Relaxed structures from a DFT study of a neutral Bi atom on Ge's site in Cl-covered Ge(001)-2×1

They can include metastable forms and reference structures, such as a clean host or a free molecule. Learned potentials proposed many of the starting structures, and made any amorphous part.

A slab (BiCl8Ge111H16), relaxed in r2SCAN+rVV10 with the first 32 atoms held:
136
Lattice="11.3144 0 0 0 11.3144 0 0 0 35" pbc="T T F"
H 3.415 0.586 6
H 9.072 0.586 6
H 5.071 2.242 6
H 10.728 2.242 6
H 0.586 3.415 6
H 6.244 3.415 6
H 2.242 5.071 6
H 7.899 5.071 6
H 3.415 6.244 6
H 9.072 6.244 6
H 5.071 7.899 6
H 10.728 7.899 6
H 0.586 9.072 6
H 6.244 9.072 6
H 2.242 10.728 6
H 7.899 10.728 6
Ge 4.243 1.414 7
Ge 9.9 1.414 7
Ge 1.414 4.243 7
Ge 7.072 4.243 7
Ge 4.243 7.072 7
Ge 9.9 7.072 7
Ge 1.414 9.9 7
Ge 7.072 9.9 7
Ge 0 0 8.414
Ge 5.657 0 8.414
Ge 2.829 2.829 8.414
Ge 8.486 2.829 8.414
Ge 0 5.657 8.414
Ge 5.657 5.657 8.414
Ge 2.829 8.486 8.414
Ge 8.486 8.486 8.414
Ge 1.414 1.415 9.818
Ge 7.071 1.414 9.824
Ge 4.243 4.243 9.824
Ge 9.9 4.243 9.818
Ge 1.414 7.071 9.824
Ge 7.072 7.072 9.817
Ge 4.243 9.9 9.818
Ge 9.9 9.9 9.824
Ge 2.829 0 11.229
Ge 8.486 0 11.24
Ge 0 2.829 11.229
Ge 5.657 2.829 11.24
Ge 2.829 5.657 11.241
Ge 8.485 5.658 11.229
Ge 0 8.486 11.24
Ge 5.658 8.486 11.229
Ge 4.238 1.41 12.646
Ge 9.905 1.419 12.646
Ge 1.409 4.238 12.648
Ge 7.076 4.248 12.646
Ge 4.248 7.076 12.646
Ge 9.895 7.067 12.646
Ge 1.418 9.905 12.646
Ge 7.068 9.895 12.646
Ge 0.007 0.007 14.063
Ge 2.822 2.82 14.065
Ge 8.492 2.836 14.062
Ge 5.663 5.663 14.064
Ge 11.306 5.65 14.064
Ge 2.835 8.493 14.062
Ge 8.48 8.479 14.065
Ge 5.651 11.308 14.063
Ge 1.413 1.413 15.498
Ge 7.071 1.416 15.453
Ge 4.243 4.243 15.456
Ge 9.899 4.241 15.495
Ge 1.414 7.073 15.453
Ge 7.072 7.071 15.495
Ge 4.242 9.901 15.493
Ge 9.902 9.9 15.457
Ge 8.488 0.006 16.865
Ge -0.001 2.829 16.927
Ge 5.66 2.83 16.869
Ge 2.823 5.655 16.865
Ge 8.485 5.655 16.927
Ge 0.005 8.487 16.869
Ge 5.657 8.487 16.922
Ge 2.83 11.312 16.927
Ge 4.261 1.441 18.305
Ge 9.878 1.394 18.311
Ge 7.053 4.218 18.314
Ge 1.432 4.266 18.31
Ge 4.218 7.048 18.297
Ge 9.93 7.086 18.302
Ge 1.395 9.878 18.314
Ge 7.093 9.927 18.299
Ge 5.683 0.032 19.725
Ge 2.844 2.85 19.734
Ge 8.471 2.808 19.746
Ge 5.613 5.623 19.725
Ge 0.015 5.672 19.744
Ge 2.799 8.442 19.735
Ge 8.52 8.515 19.71
Ge 11.296 11.298 19.739
Ge 7.068 7.076 21.016
Ge 4.245 9.895 21.043
Ge 1.372 1.461 21.082
Ge 9.934 4.206 21.101
Ge 7.07 1.419 21.217
Ge 4.213 4.251 21.225
Ge 1.424 7.04 21.234
Ge 9.909 9.893 21.207
Ge 2.816 0.005 22.407
Ge 8.476 5.671 22.409
Ge 5.681 8.49 22.421
Ge 0.163 2.989 22.577
Ge 8.51 0.007 22.659
Ge 5.65 2.849 22.669
Ge 2.846 5.67 22.746
Ge 0.007 8.47 22.675
Ge 4.175 1.355 23.943
Ge 10.011 1.504 23.885
Ge 7.048 9.827 23.932
Ge 7.102 4.362 23.954
Ge 9.824 6.998 23.959
Ge 4.372 7.148 23.993
Ge 1.482 9.958 23.967
Ge 1.591 4.396 24.474
Ge 8.967 3.31 25.147
Ge 0.488 0.503 25.211
Ge 3.393 9.052 25.208
Ge 5.181 10.809 25.168
Ge 2.321 2.202 25.313
Ge 10.696 5.125 25.298
Ge 7.99 7.983 25.262
Bi 6.034 6.046 25.861
Cl 2.767 5.532 26.206
Cl 8.327 2.803 27.147
Cl 8.737 8.815 27.115
Cl 11.256 0.02 27.23
Cl 5.789 11.289 27.174
Cl 2.954 8.767 27.296
Cl 2.925 2.261 27.378
Cl 10.744 5.702 27.372

A slab (BiCl8Ge111H16), relaxed in r2SCAN+rVV10 with the first 32 atoms held:
136
Lattice="11.3144 0 0 0 11.3144 0 0 0 35" pbc="T T F"
H 3.415 0.586 6
H 9.072 0.586 6
H 5.071 2.242 6
H 10.728 2.242 6
H 0.586 3.415 6
H 6.244 3.415 6
H 2.242 5.071 6
H 7.899 5.071 6
H 3.415 6.244 6
H 9.072 6.244 6
H 5.071 7.899 6
H 10.728 7.899 6
H 0.586 9.072 6
H 6.244 9.072 6
H 2.242 10.728 6
H 7.899 10.728 6
Ge 4.243 1.414 7
Ge 9.9 1.414 7
Ge 1.414 4.243 7
Ge 7.072 4.243 7
Ge 4.243 7.072 7
Ge 9.9 7.072 7
Ge 1.414 9.9 7
Ge 7.072 9.9 7
Ge 0 0 8.414
Ge 5.657 0 8.414
Ge 2.829 2.829 8.414
Ge 8.486 2.829 8.414
Ge 0 5.657 8.414
Ge 5.657 5.657 8.414
Ge 2.829 8.486 8.414
Ge 8.486 8.486 8.414
Ge 1.414 1.415 9.819
Ge 7.072 1.413 9.822
Ge 4.242 4.244 9.822
Ge 9.9 4.243 9.82
Ge 1.415 7.071 9.823
Ge 7.072 7.071 9.82
Ge 4.243 9.9 9.819
Ge 9.9 9.901 9.823
Ge 2.828 0 11.228
Ge 8.488 0.002 11.237
Ge 0.001 2.83 11.229
Ge 5.657 2.828 11.231
Ge 2.831 5.659 11.237
Ge 8.485 5.656 11.231
Ge 0.001 8.487 11.234
Ge 5.658 8.487 11.229
Ge 4.241 1.412 12.641
Ge 9.905 1.419 12.648
Ge 1.413 4.242 12.645
Ge 7.07 4.241 12.643
Ge 4.248 7.077 12.648
Ge 9.899 7.07 12.643
Ge 1.418 9.903 12.644
Ge 7.071 9.899 12.645
Ge 0.009 0.006 14.059
Ge 2.826 2.824 14.055
Ge 8.489 2.835 14.058
Ge 5.664 5.66 14.058
Ge 11.311 5.655 14.057
Ge 2.835 8.494 14.059
Ge 8.484 8.483 14.057
Ge 5.653 11.312 14.055
Ge 1.419 1.417 15.486
Ge 7.074 1.409 15.457
Ge 4.238 4.245 15.458
Ge 9.896 4.25 15.482
Ge 1.415 7.075 15.458
Ge 7.079 7.067 15.482
Ge 4.246 9.904 15.486
Ge 9.904 9.901 15.458
Ge 2.837 0.008 16.909
Ge 5.666 2.838 16.856
Ge 11.307 2.832 16.894
Ge 2.818 5.655 16.868
Ge 8.502 5.673 16.914
Ge 0.005 8.491 16.871
Ge 5.66 8.479 16.894
Ge 8.484 11.303 16.868
Ge 4.273 1.445 18.296
Ge 9.882 1.401 18.29
Ge 7.067 4.239 18.289
Ge 1.396 4.269 18.301
Ge 4.229 7.054 18.29
Ge 9.931 7.102 18.329
Ge 1.405 9.891 18.302
Ge 7.098 9.882 18.301
Ge 5.699 0.012 19.684
Ge 8.479 2.826 19.701
Ge 2.84 2.87 19.684
Ge 5.654 5.65 19.701
Ge 2.814 8.458 19.707
Ge 11.287 11.3 19.707
Ge 0.019 5.691 19.763
Ge 8.52 8.505 19.763
Ge 1.412 1.432 21.028
Ge 4.261 9.898 21.028
Ge 7.105 1.402 21.147
Ge 4.231 4.276 21.147
Ge 9.87 4.256 21.108
Ge 7.085 7.041 21.108
Ge 1.441 7.088 21.233
Ge 9.916 9.927 21.233
Ge 0.04 2.868 22.436
Ge 5.697 8.526 22.436
Ge 2.792 11.277 22.377
Ge 5.574 2.745 22.486
Ge 8.43 5.602 22.576
Ge 8.528 0.079 22.67
Ge 2.907 5.7 22.67
Ge 0.001 8.487 22.678
Ge 4.154 1.325 23.861
Ge 1.431 4.227 23.95
Ge 7.056 9.917 23.949
Ge 10.055 1.509 24.015
Ge 9.843 7.014 24.011
Ge 4.338 7.227 24.015
Ge 1.478 9.964 23.975
Bi 6.951 4.123 24.471
Ge 0.61 0.542 25.232
Ge 2.37 2.338 25.18
Ge 3.37 9.095 25.232
Ge 5.167 10.856 25.18
Ge 10.982 5.252 25.288
Ge 8.081 8.154 25.289
Ge 9.365 3.351 25.478
Ge 6.18 6.537 25.479
Cl 5.735 0.189 27.157
Cl 3.018 2.906 27.157
Cl 0.315 5.904 27.233
Cl 8.734 8.802 27.233
Cl 0.172 0.042 27.276
Cl 2.87 8.657 27.276
Cl 9.072 2.804 27.54
Cl 5.633 6.244 27.541

A slab (BiCl8Ge111H16), relaxed in r2SCAN+rVV10 with the first 32 atoms held:
136
Lattice="11.3144 0 0 0 11.3144 0 0 0 35" pbc="T T F"
H 3.415 0.586 6
H 9.072 0.586 6
H 5.071 2.242 6
H 10.728 2.242 6
H 0.586 3.415 6
H 6.244 3.415 6
H 2.242 5.071 6
H 7.899 5.071 6
H 3.415 6.244 6
H 9.072 6.244 6
H 5.071 7.899 6
H 10.728 7.899 6
H 0.586 9.072 6
H 6.244 9.072 6
H 2.242 10.728 6
H 7.899 10.728 6
Ge 4.243 1.414 7
Ge 9.9 1.414 7
Ge 1.414 4.243 7
Ge 7.072 4.243 7
Ge 4.243 7.072 7
Ge 9.9 7.072 7
Ge 1.414 9.9 7
Ge 7.072 9.9 7
Ge 0 0 8.414
Ge 5.657 0 8.414
Ge 2.829 2.829 8.414
Ge 8.486 2.829 8.414
Ge 0 5.657 8.414
Ge 5.657 5.657 8.414
Ge 2.829 8.486 8.414
Ge 8.486 8.486 8.414
Ge 1.414 1.414 9.82
Ge 7.072 1.413 9.822
Ge 4.242 4.244 9.822
Ge 9.9 4.243 9.82
Ge 1.414 7.071 9.824
Ge 7.071 7.072 9.82
Ge 4.243 9.9 9.82
Ge 9.9 9.9 9.824
Ge 2.828 0 11.229
Ge 8.486 0 11.238
Ge 0 2.829 11.23
Ge 5.657 2.829 11.231
Ge 2.829 5.657 11.238
Ge 8.486 5.657 11.229
Ge 0 8.486 11.236
Ge 5.657 8.486 11.23
Ge 4.242 1.414 12.639
Ge 9.903 1.417 12.646
Ge 1.411 4.24 12.646
Ge 7.072 4.244 12.64
Ge 4.246 7.075 12.646
Ge 9.897 7.069 12.645
Ge 1.417 9.903 12.645
Ge 7.068 9.897 12.646
Ge 0.004 0.003 14.06
Ge 5.651 -0.001 14.056
Ge 2.828 2.823 14.056
Ge 8.486 2.834 14.056
Ge 5.663 5.658 14.056
Ge 11.31 5.654 14.06
Ge 2.832 8.49 14.06
Ge 8.482 8.481 14.06
Ge 1.419 1.413 15.484
Ge 7.073 1.412 15.457
Ge 4.241 4.245 15.457
Ge 9.894 4.245 15.484
Ge 1.413 7.073 15.461
Ge 7.073 7.066 15.484
Ge 4.241 9.906 15.484
Ge 9.901 9.899 15.461
Ge 8.486 -0.001 16.868
Ge 0 2.829 16.893
Ge 5.657 2.829 16.86
Ge 2.828 5.658 16.868
Ge 8.492 5.663 16.917
Ge 0 8.486 16.875
Ge 5.657 8.486 16.893
Ge 2.822 11.308 16.916
Ge 4.259 1.43 18.294
Ge 9.902 1.393 18.291
Ge 7.055 4.227 18.294
Ge 1.412 4.264 18.29
Ge 4.222 7.074 18.29
Ge 9.921 7.092 18.321
Ge 1.394 9.879 18.32
Ge 7.093 9.898 18.291
Ge 2.819 2.837 19.69
Ge 8.495 2.82 19.69
Ge 0.03 5.685 19.739
Ge 5.648 5.667 19.69
Ge 2.801 8.456 19.739
Ge 8.513 8.515 19.739
Ge 5.666 11.305 19.69
Ge 11.285 11.287 19.739
Ge 7.179 1.307 21.09
Ge 1.409 1.413 21.078
Ge 9.905 4.244 21.078
Ge 4.135 4.351 21.089
Ge 7.072 7.077 21.078
Ge 4.242 9.895 21.078
Ge 1.409 7.077 21.245
Ge 9.906 9.895 21.245
Ge 0 2.829 22.468
Ge 8.517 5.688 22.465
Ge 5.657 8.486 22.468
Ge 2.798 11.283 22.465
Ge 2.823 5.663 22.698
Ge 0 8.486 22.696
Ge 8.491 11.309 22.698
Bi 5.657 2.829 22.768
Ge 9.945 1.498 24.014
Ge 1.37 4.159 24.014
Ge 9.853 7.025 24.014
Ge 4.327 7.116 24.014
Ge 1.461 9.947 24.014
Ge 6.988 9.855 24.013
Ge 4.02 1.191 24.185
Ge 7.295 4.466 24.186
Ge 0.454 0.481 25.284
Ge 10.862 5.176 25.284
Ge 8.005 8.033 25.284
Ge 3.31 8.939 25.284
Ge 2.19 2.27 25.356
Ge 9.126 3.387 25.356
Ge 6.216 6.296 25.357
Ge 5.099 10.675 25.356
Cl 0.091 5.748 27.283
Cl 2.739 8.396 27.283
Cl 8.576 8.576 27.283
Cl 11.226 11.225 27.284
Cl 2.717 2.821 27.365
Cl 8.598 2.836 27.365
Cl 5.665 5.77 27.366
Cl 5.65 11.201 27.365

A slab (BiCl8Ge111H16), relaxed in r2SCAN+rVV10 with the first 32 atoms held:
136
Lattice="11.3144 0 0 0 11.3144 0 0 0 35" pbc="T T F"
H 3.415 0.586 6
H 9.072 0.586 6
H 5.071 2.242 6
H 10.728 2.242 6
H 0.586 3.415 6
H 6.244 3.415 6
H 2.242 5.071 6
H 7.899 5.071 6
H 3.415 6.244 6
H 9.072 6.244 6
H 5.071 7.899 6
H 10.728 7.899 6
H 0.586 9.072 6
H 6.244 9.072 6
H 2.242 10.728 6
H 7.899 10.728 6
Ge 4.243 1.414 7
Ge 9.9 1.414 7
Ge 1.414 4.243 7
Ge 7.072 4.243 7
Ge 4.243 7.072 7
Ge 9.9 7.072 7
Ge 1.414 9.9 7
Ge 7.072 9.9 7
Ge 0 0 8.414
Ge 5.657 0 8.414
Ge 2.829 2.829 8.414
Ge 8.486 2.829 8.414
Ge 0 5.657 8.414
Ge 5.657 5.657 8.414
Ge 2.829 8.486 8.414
Ge 8.486 8.486 8.414
Ge 1.414 1.415 9.82
Ge 7.072 1.414 9.823
Ge 4.242 4.243 9.823
Ge 9.901 4.242 9.82
Ge 1.415 7.071 9.823
Ge 7.07 7.073 9.82
Ge 4.243 9.9 9.82
Ge 9.9 9.901 9.823
Ge 2.828 0 11.229
Ge 8.485 0 11.237
Ge 0 2.828 11.232
Ge 5.657 2.829 11.234
Ge 2.828 5.657 11.237
Ge 8.486 5.657 11.225
Ge 0 8.486 11.234
Ge 5.656 8.486 11.232
Ge 4.24 1.412 12.644
Ge 9.903 1.416 12.648
Ge 1.412 4.24 12.648
Ge 7.075 4.247 12.641
Ge 4.244 7.075 12.648
Ge 9.896 7.068 12.641
Ge 1.416 9.903 12.644
Ge 7.068 9.899 12.648
Ge 0.008 0.004 14.06
Ge 2.824 2.82 14.06
Ge 8.491 2.839 14.055
Ge 5.667 5.663 14.055
Ge 11.304 5.651 14.055
Ge 2.833 8.495 14.06
Ge 8.479 8.476 14.055
Ge 5.648 11.31 14.06
Ge 1.416 1.412 15.494
Ge 7.07 1.421 15.453
Ge 4.249 4.242 15.453
Ge 9.9 4.242 15.491
Ge 1.407 7.073 15.453
Ge 7.07 7.073 15.492
Ge 4.24 9.903 15.495
Ge 9.901 9.894 15.453
Ge 8.485 0 16.848
Ge 2.828 5.657 16.848
Ge 2.828 0 16.922
Ge 0.001 2.827 16.914
Ge 5.657 2.829 16.87
Ge 8.485 5.657 16.911
Ge 5.655 8.487 16.914
Ge 11.313 8.485 16.87
Ge 4.263 1.435 18.315
Ge 9.886 1.379 18.296
Ge 7.057 4.229 18.31
Ge 1.449 4.257 18.296
Ge 4.207 7.058 18.296
Ge 9.913 7.085 18.31
Ge 1.394 9.88 18.315
Ge 7.085 9.936 18.296
Ge 5.687 0.033 19.731
Ge 8.442 2.763 19.705
Ge 2.86 2.859 19.731
Ge 5.591 5.614 19.705
Ge 0.066 5.7 19.705
Ge 2.796 8.455 19.732
Ge 8.528 8.552 19.705
Ge 11.283 11.282 19.731
Ge 10.033 4.109 20.956
Ge 6.938 7.205 20.956
Ge 1.427 1.402 21.056
Ge 4.23 9.913 21.056
Ge 7.073 1.408 21.253
Ge 4.236 4.245 21.252
Ge 1.42 7.069 21.253
Ge 9.898 9.906 21.253
Ge 2.828 0 22.436
Ge 0.04 2.789 22.481
Bi 8.485 5.657 22.519
Ge 5.617 8.526 22.481
Ge 8.485 0 22.7
Ge 5.638 2.809 22.7
Ge 2.828 5.657 22.7
Ge 0.019 8.505 22.7
Ge 4.163 1.335 23.994
Ge 9.963 1.468 24.025
Ge 1.361 4.18 24.025
Ge 4.296 7.134 24.025
Ge 7.008 9.847 24.025
Ge 1.493 9.98 23.994
Ge 7.001 4.172 24.272
Ge 9.971 7.142 24.272
Ge 0.529 0.515 25.273
Ge 2.313 2.299 25.273
Ge 3.344 9.016 25.273
Ge 5.127 10.799 25.273
Ge 9.031 3.312 25.36
Ge 10.83 5.112 25.36
Ge 6.14 6.203 25.36
Ge 7.94 8.002 25.36
Cl 5.654 0.06 27.279
Cl 2.889 2.827 27.279
Cl 2.769 8.488 27.279
Cl 0.002 11.254 27.279
Cl 8.619 2.742 27.397
Cl 0.086 5.523 27.396
Cl 5.57 5.789 27.396
Cl 8.352 8.572 27.397

A slab (BiCl8Ge111H16, net moment 1 μB), relaxed in r2SCAN+rVV10 with the first 32 atoms held:
136
Lattice="11.3144 0 0 0 11.3144 0 0 0 35" pbc="T T F"
H 3.415 0.586 6
H 9.072 0.586 6
H 5.071 2.242 6
H 10.728 2.242 6
H 0.586 3.415 6
H 6.244 3.415 6
H 2.242 5.071 6
H 7.899 5.071 6
H 3.415 6.244 6
H 9.072 6.244 6
H 5.071 7.899 6
H 10.728 7.899 6
H 0.586 9.072 6
H 6.244 9.072 6
H 2.242 10.728 6
H 7.899 10.728 6
Ge 4.243 1.414 7
Ge 9.9 1.414 7
Ge 1.414 4.243 7
Ge 7.072 4.243 7
Ge 4.243 7.072 7
Ge 9.9 7.072 7
Ge 1.414 9.9 7
Ge 7.072 9.9 7
Ge 0 0 8.414
Ge 5.657 0 8.414
Ge 2.829 2.829 8.414
Ge 8.486 2.829 8.414
Ge 0 5.657 8.414
Ge 5.657 5.657 8.414
Ge 2.829 8.486 8.414
Ge 8.486 8.486 8.414
Ge 1.414 1.414 9.82
Ge 7.071 1.414 9.824
Ge 4.243 4.243 9.817
Ge 9.9 4.243 9.821
Ge 1.414 7.072 9.824
Ge 7.072 7.072 9.82
Ge 4.243 9.9 9.821
Ge 9.9 9.9 9.822
Ge 2.827 0 11.231
Ge 0 2.827 11.231
Ge 5.654 2.832 11.231
Ge 2.832 5.654 11.231
Ge 8.486 5.658 11.231
Ge 5.658 8.486 11.231
Ge 11.313 8.487 11.236
Ge 8.487 11.313 11.236
Ge 4.239 1.417 12.642
Ge 9.903 1.415 12.647
Ge 1.417 4.239 12.642
Ge 7.069 4.247 12.642
Ge 4.247 7.069 12.642
Ge 9.897 7.071 12.647
Ge 1.414 9.903 12.647
Ge 7.071 9.897 12.648
Ge 0.004 0.005 14.067
Ge 5.653 0.002 14.051
Ge 2.82 2.82 14.064
Ge 8.483 2.833 14.051
Ge 0.002 5.653 14.051
Ge 5.666 5.666 14.064
Ge 2.833 8.483 14.051
Ge 8.481 8.481 14.067
Ge 1.412 1.412 15.503
Ge 7.074 1.412 15.46
Ge 4.243 4.243 15.456
Ge 9.9 4.243 15.465
Ge 1.411 7.074 15.459
Ge 7.073 7.074 15.503
Ge 4.243 9.9 15.465
Ge 9.9 9.9 15.469
Ge 8.485 0 16.879
Ge 5.657 2.829 16.864
Ge 11.287 2.826 16.904
Ge 2.829 5.657 16.864
Ge 8.513 5.659 16.904
Ge 0 8.485 16.879
Ge 5.659 8.514 16.904
Ge 2.826 11.287 16.904
Ge 4.275 1.389 18.278
Ge 9.88 1.392 18.326
Ge 7.097 4.211 18.278
Ge 1.389 4.275 18.278
Ge 4.211 7.097 18.278
Ge 9.92 7.094 18.326
Ge 1.392 9.88 18.326
Ge 7.094 9.92 18.326
Ge 2.725 2.725 19.594
Ge 5.76 5.761 19.594
Ge 5.687 0.024 19.751
Ge 8.462 2.799 19.751
Ge 0.024 5.687 19.751
Ge 2.799 8.462 19.751
Ge 8.529 8.529 19.752
Ge 11.271 11.271 19.752
Ge 1.385 1.385 21.098
Ge 9.9 4.243 21.08
Ge 7.101 7.101 21.098
Ge 4.243 9.9 21.08
Ge 7.103 1.383 21.257
Bi 4.243 4.243 21.263
Ge 1.383 7.103 21.257
Ge 9.9 9.9 21.271
Ge 11.311 2.842 22.479
Ge 8.49 5.644 22.479
Ge 5.644 8.49 22.479
Ge 2.842 11.311 22.479
Ge 11.302 8.498 22.728
Ge 8.498 11.302 22.728
Ge 5.791 2.695 22.873
Ge 2.695 5.791 22.873
Ge 9.964 1.492 24.036
Ge 9.836 6.994 24.036
Ge 6.994 9.836 24.036
Ge 1.492 9.964 24.036
Ge 4.176 1.308 24.081
Ge 1.308 4.177 24.081
Ge 7.178 4.31 24.081
Ge 4.31 7.178 24.081
Ge 0.526 0.526 25.279
Ge 2.306 2.306 25.305
Ge 9.028 3.347 25.35
Ge 10.773 5.139 25.35
Ge 6.181 6.18 25.305
Ge 7.96 7.96 25.279
Ge 3.347 9.027 25.35
Ge 5.139 10.773 25.35
Cl 5.712 0.011 27.347
Cl 2.831 2.831 27.323
Cl 8.475 2.774 27.347
Cl 0.011 5.713 27.347
Cl 5.655 5.655 27.323
Cl 2.773 8.474 27.347
Cl 8.489 8.489 27.296
Cl 11.312 11.312 27.297

A slab (BiCl8Ge111H16), relaxed in r2SCAN+rVV10 with the first 32 atoms held:
136
Lattice="11.3144 0 0 0 11.3144 0 0 0 35" pbc="T T F"
H 3.415 0.586 6
H 9.072 0.586 6
H 5.071 2.242 6
H 10.728 2.242 6
H 0.586 3.415 6
H 6.244 3.415 6
H 2.242 5.071 6
H 7.899 5.071 6
H 3.415 6.244 6
H 9.072 6.244 6
H 5.071 7.899 6
H 10.728 7.899 6
H 0.586 9.072 6
H 6.244 9.072 6
H 2.242 10.728 6
H 7.899 10.728 6
Ge 4.243 1.414 7
Ge 9.9 1.414 7
Ge 1.414 4.243 7
Ge 7.072 4.243 7
Ge 4.243 7.072 7
Ge 9.9 7.072 7
Ge 1.414 9.9 7
Ge 7.072 9.9 7
Ge 0 0 8.414
Ge 5.657 0 8.414
Ge 2.829 2.829 8.414
Ge 8.486 2.829 8.414
Ge 0 5.657 8.414
Ge 5.657 5.657 8.414
Ge 2.829 8.486 8.414
Ge 8.486 8.486 8.414
Ge 1.414 1.414 9.819
Ge 7.071 1.414 9.825
Ge 4.243 4.243 9.823
Ge 9.9 4.243 9.821
Ge 1.414 7.072 9.825
Ge 7.071 7.072 9.817
Ge 4.243 9.9 9.821
Ge 9.9 9.9 9.823
Ge 2.827 0.001 11.23
Ge 8.487 0 11.236
Ge 0.001 2.827 11.23
Ge 5.656 2.829 11.236
Ge 2.829 5.656 11.236
Ge 8.483 5.66 11.227
Ge -0.001 8.487 11.236
Ge 5.66 8.483 11.227
Ge 4.238 1.413 12.647
Ge 9.904 1.416 12.648
Ge 1.413 4.238 12.647
Ge 7.072 4.249 12.644
Ge 4.249 7.072 12.644
Ge 9.894 7.071 12.644
Ge 1.415 9.905 12.647
Ge 7.07 9.894 12.644
Ge 0.007 0.008 14.066
Ge 2.82 2.821 14.066
Ge 8.494 2.842 14.051
Ge 11.301 5.649 14.051
Ge 5.661 5.661 14.063
Ge 2.841 8.494 14.05
Ge 8.481 8.482 14.063
Ge 5.648 11.301 14.051
Ge 7.071 1.415 15.434
Ge 1.414 7.072 15.434
Ge 1.414 1.414 15.505
Ge 4.241 4.242 15.465
Ge 9.901 4.241 15.494
Ge 7.071 7.072 15.493
Ge 4.241 9.902 15.494
Ge 9.901 9.902 15.465
Ge 8.487 0.022 16.855
Ge 5.654 2.806 16.855
Ge 11.312 2.831 16.926
Ge 2.806 5.655 16.855
Ge 8.484 5.659 16.916
Ge 0.022 8.488 16.855
Ge 5.658 8.484 16.916
Ge 2.83 11.312 16.926
Ge 4.259 1.431 18.323
Ge 9.883 1.397 18.323
Ge 7.067 4.188 18.29
Ge 1.431 4.26 18.323
Ge 4.187 7.067 18.29
Ge 9.955 7.076 18.29
Ge 1.397 9.883 18.323
Ge 7.075 9.956 18.29
Ge 5.478 5.478 19.615
Ge 8.664 8.665 19.615
Ge 2.844 2.845 19.742
Ge 11.298 11.298 19.742
Ge 5.688 0.039 19.75
Ge 8.454 2.789 19.75
Ge 0.039 5.688 19.75
Ge 2.789 8.455 19.75
Ge 1.414 1.414 21.086
Ge 9.935 4.207 21.067
Bi 7.071 7.072 21.08
Ge 4.207 9.936 21.068
Ge 7.071 1.414 21.263
Ge 4.204 4.205 21.284
Ge 1.414 7.071 21.263
Ge 9.938 9.938 21.284
Ge 2.817 0.011 22.478
Ge 0.011 2.817 22.478
Ge 8.622 5.52 22.616
Ge 5.52 8.623 22.616
Ge 8.48 0.011 22.722
Ge 5.662 2.817 22.722
Ge 2.817 5.662 22.722
Ge 0.011 8.481 22.722
Ge 4.18 1.343 24.036
Ge 9.963 1.485 24.036
Ge 1.343 4.18 24.036
Ge 1.485 9.963 24.036
Ge 7.131 4.253 24.103
Ge 9.89 7.011 24.103
Ge 4.252 7.132 24.104
Ge 7.011 9.89 24.104
Ge 0.522 0.522 25.28
Ge 2.306 2.306 25.28
Ge 6.179 6.179 25.285
Ge 7.963 7.963 25.285
Ge 9.022 3.325 25.366
Ge 10.818 5.12 25.366
Ge 3.324 9.022 25.366
Ge 5.12 10.818 25.366
Cl 2.84 2.84 27.295
Cl 5.673 5.672 27.315
Cl 8.47 8.469 27.316
Cl 11.302 11.302 27.295
Cl 5.611 0.076 27.382
Cl 8.53 2.752 27.381
Cl 0.077 5.613 27.381
Cl 2.751 8.53 27.381
